CsCdCl₂Br in P4/mmm, S_Cl center, sublattice concentration 1/12 | HISS (remark: doubtful) | calculated largest energy gap near the Fermi level: 2.681 eV